Computed values

PBEsol run on SrAu₂Cu (space group #166), Ni substitutional on Cu, 1-in-8 replacement finished: substitutional energy = 0.34 eV
vdW-DF3-opt1 run on TiW₇ (space group #115), Ag substitutional on Ti, 1-in-4 replacement (remark: doubtful: it includes the strain energy of another functional's geometry) finished: substitutional energy = 2.77 eV
HSE06 run on K₂AcBiSe₄ (space group #10), La substitutional on Ac, 1-in-4 replacement finished: substitutional energy = -0.09 eV
HSE06 run on Sc12ZnIn3 (space group P4/mmm), Mg substituting for In (site 2 of 2), 1 in 6 (remark: doubtful: it includes the strain energy of another functional's geometry) finished: substitutional energy = 1.40 eV